Within HSE06, cobalt on a lattice site (Co<sub>Ge</sub>) in Ge (at the measured lattice, charge -1, spin 1, about C3v symmetry, nucleus: Ge with 1 Co at 2.39 Å and 3 Ge at 2.44 to 2.46 Å, 2.39 Å from the atom with the most spin) (remark: sensitive to the k-mesh; rough, as it's sensitive to the k-mesh; the isotropic part lacks core polarization) is found to have a ⁷³Ge principal hyperfine coupling constant of smallest magnitude of 5.21 MHz, a ⁷³Ge principal hyperfine coupling constant of intermediate magnitude of 5.21 MHz and a germanium-73 hyperfine interaction along the principal axis of strongest coupling of 19.4 MHz.
Magnesium substituting for germanium (Mg<sub>Ge</sub>) in alpha-quartz GeO<sub>2</sub> (charge +2, spin 2, about C1 symmetry, nucleus: Ge with 4 O at 1.72 to 1.82 Å, 4.24 Å from the atom with the most spin) was studied in HSE06 (remark: a lower, rearranged state exists; the ground state is unsure; the isotropic part lacks core polarization), where its ⁷³Ge principal hyperfine coupling constant of smallest magnitude equals 4.00 MHz, its ⁷³Ge principal hyperfine coupling constant of intermediate magnitude equals 4.08 MHz and its germanium-73 hyperfine interaction along the principal axis of strongest coupling equals 4.34 MHz.
Cadmium substituting for silicon (Cd<sub>Si</sub>) in zinc-blende SiGe (space group F-43m) (an ordered alloy, charge -1, spin 1/2, about Cs symmetry, nucleus: Ge with 4 Si at 2.39 to 2.40 Å, 3.79 Å from the atom with the most spin) was studied in HSE06 (remark: sensitive to the k-mesh; the isotropic part lacks core polarization), where its ⁷³Ge principal hyperfine coupling constant of smallest magnitude equals -4.39 MHz, its ⁷³Ge principal hyperfine coupling constant of intermediate magnitude equals -4.60 MHz and its germanium-73 hyperfine interaction along the principal axis of strongest coupling equals -10.7 MHz.